formula & symmetry & case & functional & remark & result \\
\hline
VTiC & No. 119 & - & MACE-MPA-0 (machine-learned potential) & - & VRH shear modulus G 66.67 GPa; Hill Young's modulus E$_H$ 176.6 GPa; stiffness matrix element C11 360.5 GPa; stiffness matrix element C12 129.3 GPa; stiffness matrix element C13 125.2 GPa; stiffness matrix element C33 161.2 GPa \\
In$_9$Mg$_2$Sr$_3$ & No. 12 & neutral B in an interstitial position, 28-atom cell & HSE06 & - & density of electronic states g(E) within roughly 0.4 eV on either side of the Fermi level 0.300 states/eV per atom \\
La6GeP2Te3 & P-1 & neutral La vacancy (next to 2 Ge, 1 P and 3 Te), 36-atom cell & PBEsol & doubtful: the average over energy may be far from the value at the Fermi level itself, and can even change the other way & density of electronic states g(E) within roughly 0.4 eV on either side of the Fermi level 0.386 states/eV per atom \\
In$_3$Te$_4$ & No. 166 & - & SOGGA & - & density of electronic states g(E) within roughly 0.4 eV on either side of the Fermi level 0.268 states/eV per atom \\